Formula; Symmetry; Theory; Formation energy per atom [eV/atom]
TcMnIr2; Pmma; PBEsol; -0.27
Zr5GaSb2; I4/mcm; PBE; -0.71
HfNbTc2; Fm-3m; r2SCAN; -0.49
VBr4F; Fmm2; r2SCAN+D4; -1.17